First-principles data

With ωB97X-D3(BJ), we obtain for gaseous Hf(OSi(NH2)3)(CH3O)(MeCp)2 a magnitude of the dipole moment of 1.40 D.
With B2GP-PLYP-D3(BJ)//ωB97X-D3(BJ), we obtain for the gas-phase dissociative electron attachment e⁻ + EtCHO → CH2CH2CHO⁻ + H (parent molecule: propanal) (remark: not checked against measurements) an E_th (thermochemical, 0 K) of 3.61 eV.
With ωB97M-V//PBE0-D3(BJ), we obtain for the gas-phase reaction SnMe3(NEtMe) → SnMe3 + NEtMe (remark: not checked against measurements) a bond dissociation enthalpy (BDE) at 298 K of 263.8 kJ mol⁻¹, a reaction Gibbs free energy at 298 K and 1 bar of 207 kJ mol⁻¹, a reaction Gibbs free energy at 500 K and 1 bar of 168 kJ mol⁻¹ and a reaction Gibbs free energy at 700 K and 1 bar of 130 kJ mol⁻¹.
With rev-vdW-DF2//r2SCAN+rVV10, we obtain for the reaction O-H* + Hf(MeCp)2Me(OMe) → O-Hf(MeCp)2(OMe)* + CH4 (Hf(MeCp)2Me(OMe) = methoxo(methyl)bis(methylcyclopentadienyl)hafnium) at a full inhibitor layer of acetylacetone (enol) (bound by Hacac + OH* → C5H7O2* + H2O; 3.3 per nm²) on a-HfO₂ with a surface OH coverage of 6.7 per nm² (A = 1.19 nm² per cell) (remark: not checked against measurements; a surface atom is drawn up, over an unknown barrier; one patch of a glass that a learned potential made) an energy of the adsorbed products relative to the separated reactants of 0.20 eV.
Calculations on an In atom (with a share of the trapped electrons; neighbours O at 2.17 and 2.23 Å; nearest metal Ga at 3.01 Å; 3.64 Å from the defect) at an O vacancy holding one H (charge -1; as H on metal; the missing O was bonded to 1 In and 2 Ga; nearest metals Ga at 1.8 Å, In at 2.1 Å, Ga at 2.7 Å, In at 3.2 Å and Zn at 3.3 Å) in amorphous In-Ga-Zn oxide (In:Ga:Zn = 2:1:1) with HSE06 ΔSCF on r2SCAN geometries (remark: not checked against measurements; a learned potential made the glass; it may ionize in a larger cell; metals trap two of the electrons, and in HSE06 such forms are almost never as stable as charge +1; includes a lasting rearrangement of the glass; without the cell's charged background, about 0.2 eV higher per unit of positive charge) yield a XPS chemical shift ΔE_b of the In 3d level relative to its mean in the defect-free film of -0.94 eV.
With rev-vdW-DF2//r2SCAN+rVV10, we obtain for the reaction N-H* + GaMe3 → N-GaMe2* + CH4 (first ligand exchange) on GaN(10-10), with one NH2 on each top Ga and one H on each top N (0.99 nm² cell) (remark: not checked against measurements) an adsorption energy prior to reaction, negative for binding of -0.92 eV, an E(separated products) − E(separated reactants) of -1.15 eV, an E(separated products, best site found) − E(separated reactants) of -1.56 eV, a reaction energy excluding product desorption (separated reactants to adsorbed products) of -1.32 eV and a product desorption energy of 0.17 eV.
Calculations on CoCp2 adsorbed on bare Si(100), with buckled dimers (p(2×2)) (0.85 intact molecules per nm²) with rev-vdW-DF2//r2SCAN+rVV10 (remark: the same calculation in r2SCAN+rVV10 missed its lab check; partly dissociated, with a bond stretched by over 18%) yield an adsorption energy, defined as E(adsorbate/surface) − E(surface) − E(free adsorbate) of -2.24 eV.
With ωB97M-V/SMD//B3LYP-D4, we obtain for the first intermediate in the cleavage of the Si–Sn bond of the SiGeSn cluster model SiH₂(OH)-SnH₃ by HF in aqueous solution (3 further explicit waters, etchant at 1 mol/L, associative path; at this point: adduct) a bond order (Wiberg) of the Si–Sn linkage to the departing fragment of 0.91, an IAO net charge q(Si) of the central atom of 0.88 e, an IAO-derived partial atomic charge on the Sn being displaced of 0.38 e and a Wiberg bond index of the newly formed Si–F bond of 0.36.
With ωB97M-V/SMD//B3LYP-D4, we obtain for peracetic acid oxidation of the Si-H bond of Si(OH)F₂-H in water (with 3 extra water molecules treated explicitly, 1 mol L⁻¹ etchant, oxidation via a multistep mechanism) (remark: this method missed its lab check; probably too high, as this functional overestimates saddles with a long O-O bond) a gas-phase ΔE_el part of the activation Gibbs energy at 25 °C of 64.7 kJ mol⁻¹, a solvation contribution to the Gibbs free energy of activation (implicit solvent, 25 °C) of -33.1 kJ mol⁻¹, a zero-point energy contribution to the Gibbs free energy of activation at 25 °C of 2.7 kJ mol⁻¹, a ΔH_therm contribution to ΔG‡(25 °C) of 0.2 kJ mol⁻¹ and an entropy term (-TΔS) of the free energy barrier at 25 °C of 50.6 kJ mol⁻¹.
Calculations on an H atom (neighbours Zn at 1.68 Å (which has 3 O), In at 1.83 Å (5 O); nearest O at 2.51 and 2.55 Å) at an O vacancy holding one H (charge -1; as H on metal; the missing O was bonded to 3 In and 1 Zn; nearest metals Zn at 1.7 Å, In at 2.1 Å, In at 2.4 Å, In at 2.5 Å and In at 3.5 Å) in amorphous oxide with a metal composition of In:Ga:Zn = 3:1:2 with r²SCAN (remark: such values missed their lab check, which had only other elements; a learned potential made the glass; it may ionize in a larger cell; metals trap two of the electrons, and in HSE06 such forms are almost never as stable as charge +1) yield a ²H C_Q of 0.055 MHz and a quadrupolar asymmetry of 0.58.
With RPBE//rev-vdW-DF2, we obtain for the reaction Ru(EtCp)2(g) + 37 O3(g) → Ru(s) + 14 CO2(g) + 37 O2(g) + 9 H2O(g) (remark: this method missed its lab check, putting depositions too far uphill) a reaction energy from total electronic energies of -129.84 eV, a free energy of reaction, ΔG_r, at 200 °C and a partial pressure of 1 bar for each gas of -144.52 eV, a free energy of reaction, ΔG_r, at 300 °C and a partial pressure of 1 bar for each gas of -147.71 eV and a free energy of reaction, ΔG_r, at 400 °C and a partial pressure of 1 bar for each gas of -150.82 eV.
With r2SCAN+rVV10, we obtain for single Ru atom on free-standing monolayer 1H-MoS₂ with one S of the top layer substituted by O (adsorbed from above) (remark: this method missed its lab check) a signed height from the midplane of the layer, positive above of 2.59 Å.
With rev-vdW-DF2, we obtain for the surface reaction CH₃CCHC(CH₃)O* + O* ⟶ CH₃CCHC(CH₂)O* + OH* on the Mo(110) slab a breaking C-H bond distance at the TS of 1.51 Å, a hydrogen-oxygen distance in the activated complex (bond being formed) of 1.16 Å, an abs(ν_imag) at the TS, rigid slab of 1109 cm-1, a net adsorbate charge at the transition state from Bader analysis of -2.45 e and a ΔZPE‡ (forward) of -0.16 eV.
Calculations on cubic rocksalt (B1) Al₀.₈₃Sc₀.₁₇N with 33.3% gallium substitution on the cation sublattice (fully relaxed, single Al₂₄Ga₁₆Sc₈N₄₈ SQS) with r²SCAN yield a lattice parameter a of 4.190 Å.
With ωB97M-V//ωB97X-D3(BJ), we obtain for the gas-phase dissociative ionization e⁻ + RhCp(CO)(py) → RhCp(py) + CO⁺ + 2 e⁻ (py: pyridine) (remark: not checked against measurements) an E_th (thermochemical, 0 K) of 15.46 eV.
Calculations on a vacancy on the In sublattice in InGaZnO₄ in P2/m, monoclinic (cation-ordered structure, In site coordinated by 6 O, average distance 2.19 Å, total magnetic moment 1 μB for q = -2 and 0 μB for q = -3) with r2SCAN + one-dimensional multiphonon theory with HSE06 coupling (remark: from an extrapolated curve; near or past the s-wave limit, so it only shows fast capture; such values missed their lab check badly, and real capture can be far faster) yield a direct multiphonon hole capture cross-section at room temperature, charge state -3 of 9e-15 cm².
With PBE0-D3(BJ)//ωB97X-D3(BJ), we obtain for the gas-phase dissociative ionization e⁻ + iBu → Me2C=CH2 + H⁺ + 2 e⁻ (parent molecule: isobutyl radical) (remark: not checked against measurements) an E_th (thermochemical, 0 K) of 14.98 eV.
Calculations on aqueous [CeCl(OH)(H2O)6]²⁺ (dodecahedral, singlet) with B3LYP-D4/C-PCM with 12 explicit outer waters yield a Ce–Cl bond length (avg.) of 2.702 Å, an average Ce–O distance to the hydroxo ligands of 2.083 Å, a mean cerium–oxygen distance for inner-sphere water ligands of 2.507 Å, a number of solute–outer water hydrogen bonds with the solute as donor of 10 and a number of H-bonds accepted by the solute from the outer waters of 3.
Calculations on MoCl5 adsorbed on a full inhibitor layer of 1,2-ethanedithiol (bound by ethanedithiol + NH2* → C2H5S2* + NH3; 3.4 per nm²), less one molecule per cell, on amorphous Si3N4 with 4.3 NH2 and 4.3 NH per nm² (1.16 nm² cell) with HSE06-D3(BJ)//r2SCAN+rVV10 (remark: not checked against measurements; one patch of a glass that a learned potential made; the reference layer relaxed to a lower form; the slab has a lower form) yield a molecular adsorption energy (negative if bound) of -1.43 eV.
With LC-ωPBE-D3(BJ)/SMD//B3LYP-D4, we obtain for the aqueous cleavage of the Ga-As bond of Ga(OH)2(H2O)-AsH2 (a cluster model of GaAs) by OH⁻ (no further explicit waters, etchant at 1 mol/L, hydrolysis) (remark: this method missed its lab check; in ωB97M-V/SMD it lies below a neighboring minimum, so is no barrier from that side; includes the metal's uptake of water; the metal may hold too few waters; with so few waters the separated reactants lie too high, so the etchant seems too reactive) a G(TS2) − G(separated reactants) for H transfer at 25 °C of -21.2 kJ mol⁻¹.
With r2SCAN+rVV10, we obtain for the etch step (*Si)2GeF2 + F(g) → (*Si)GeF3 + *Si• (F• breaking the Ge-Si back bond, from the Ge side; once the site has reacted with 1 F2) on Si₀.₅Ge₀.₅(100)-(2×1) with its dimer atoms each bearing one F (one Ge at the site coordinated before the step to F at 1.72 and 1.77 Å and Si at 2.39 and 2.40 Å, 1.22 nm² simulation cell) (remark: its electronic state is in doubt; one random arrangement of the alloy; the etchant has already bound at the start; the saddle may be that of another motion) a zero-point vibrational energy correction to the reaction barrier from the path's starting geometry of -0.03 eV.
Calculations on a substitutional C impurity at the O site next to a substitutional C impurity at the Al site in alpha-Al₂O₃ (in the q = -3 charge state) with r²SCAN (remark: such values missed their lab check, which had only other elements) yield a defect-induced change in the 2p binding energy of one aluminum atom 3.4 Å from the center of the defect (initial-state model, relative to the perfect crystal) of -1.36 eV.
With vdW-DF2, we obtain for InMe2Cl adsorbed on bare Cu(111) (coverage 1.14 per nm², reacted: split into InCH3 (on Cu), CH3 (on Cu) and Cl (on Cu), 1 In-C and 1 In-Cl bonds opened) (remark: the same calculation in r2SCAN+rVV10 missed its lab check; counts from the monomer, though the vapour can be largely dimers) an energy change on reactive adsorption of the gas-phase molecule (negative if exothermic) of -0.72 eV.
With CCSD(T)//ωB97X-D3(BJ), we obtain for the gas-phase ion-pair formation e⁻ + Hdmae → (CH3)2NCH2CH2⁺ (rearranged) + OH⁻ + e⁻ (parent molecule: 2-dimethylaminoethanol) (remark: not checked against measurements) an E_th (thermochemical, 0 K) of 6.97 eV.
Calculations on LaPtGa in Pnma, orthorhombic (DFT-r2SCAN optimised structure, b_0 < a_0 < c_0) with HSE06 + Boltzmann transport with a constant mean free path (remark: not checked against measurements) yield an orbital magnetoresistance with the field perpendicular to the current (three-axis average, field × mean free path = 100 T nm) of 3.1 %, an orbital magnetoresistance with the field perpendicular to the current (three-axis average, field × mean free path = 1000 T nm) of 72 %, an orbital Δρ_∥/ρ_0 averaged over three axes at Bℓ = 100 T·nm of 2.0 % and an orbital Δρ_∥/ρ_0 averaged over three axes at Bℓ = 1000 T·nm of 33 %.
With ωB97M-V/SMD//B3LYP-D4, we obtain for the aqueous cleavage of the Si-N bond of Si(OH)3-NH2 (a cluster model of silicon nitride) by acid hydrolysis with H3O⁺ (3 further explicit waters, etchant at 1 mol/L, associative path) (remark: this method missed its lab check) a reactant complex (RC) electronic energy relative to infinitely separated reactants of -83.9 kJ mol⁻¹, an electronic energy of the first transition state (Si-O bond formation) relative to the separated reactants of -81.5 kJ mol⁻¹, a relative electronic energy of the first intermediate (adduct, separated reactants = 0) of -97.2 kJ mol⁻¹, a ΔE_elec of the H-transfer transition state TS2 vs. separated reactants of -79.2 kJ mol⁻¹, an INT2 (adduct) electronic energy relative to infinitely separated reactants of -81.5 kJ mol⁻¹ and a TS3 electronic energy (Si-N bond breaks, vs. free reactants) of -63.4 kJ mol⁻¹.
Calculations on a 2-atom Ag cluster on bare Ge(100), with buckled dimers (p(2×2)) (unreacted with the surface) with PBEsol (remark: the same calculation in r2SCAN+rVV10 missed its lab check; an atom lies within the surface) yield an energy of the heaped or upright form less the flat-lying form of 0.59 eV.
Calculations on w-AlN:In with In at 16.7% of cation sites (single-domain (0001) epitaxial film, -3% biaxial strain, alloy modeled by one Al₄₀In₈N₄₈ SQS) with PBEsol (remark: not checked against measurements) yield a stiffness coefficient C11 of 386 GPa, a stiffness coefficient C12 of 169 GPa, a stiffness coefficient C13 of 112 GPa, a stiffness coefficient C33 of 412 GPa and a stiffness coefficient C44 of 84 GPa.
With PBEsol, we obtain for wurtzite-structure AlN with 12.5% cation-site occupancy by silicon and 4.17% charge-compensating metal-site vacancies (σ = 0, Al₄₀Si₆N₄₈ SQS (one configuration), homogeneous P reversal, wurtzite → h-BN-like → inverted wurtzite) (remark: the same calculation in r2SCAN+rVV10 missed its lab check; real films switch at far lower fields) a forward intrinsic coercive field (maximum-slope estimate from the switching path) of 26.8 MV/cm and an intrinsic E_c from the steepest slope of the path (backward) of 25.6 MV/cm.
Calculations on an N vacancy near the interface of a SiO₂ layer on top of Si₃N₄ (distance to interface 2 = 2.4 Å, in a-Si₃N₄, Si coordination number 3) with HSE06 (remark: one site in one model; this method missed its lab check) yield a (+1/0) charge transition level above the VBM of amorphous Si₃N₄ of 2.31 eV, an E_C − E_t (+1/0, a-Si₃N₄) of 2.13 eV, a (+1/0) charge transition level above the VBM of amorphous SiO₂ of 4.64 eV, an E_C − E_t (+1/0, a-SiO₂) of 2.83 eV, a (0/-1) charge transition level above the VBM of amorphous Si₃N₄ of 2.71 eV and an E_C − E_t (0/-1, a-Si₃N₄) of 1.73 eV.
With HSE06, we obtain for Ag (crystal structure from r2SCAN) a ballistic conductance per unit area across the (001) plane of 0.849 ×10¹⁵ S/m², a ballistic conductance per unit area across the (110) plane of 0.904 ×10¹⁵ S/m² and a ballistic conductance per unit area across the (111) plane of 0.866 ×10¹⁵ S/m².
Calculations on a substitutional C impurity at the O site next to a substitutional B impurity at the Si site in alpha-quartz SiO₂ (charge 0, spin 1/2, about C1 symmetry, nucleus: O with 1 B at 1.35 Å and 1 Si at 1.61 Å, 2.46 Å from the atom with the most spin) with HSE06 yield a ¹⁷O isotropic hyperfine coupling constant of -21.7 MHz, an anisotropic ¹⁷O hyperfine coupling constant b (A∥ = a + 2b) of -2.20 MHz, a quadrupolar coupling constant χ of oxygen-17 of -5.30 MHz, a η_EFG of 0.57, a net spin within the atom's Voronoi cell of 0.016 electrons and a s-orbital spin population in the atom's PAW sphere of 0.002 electrons.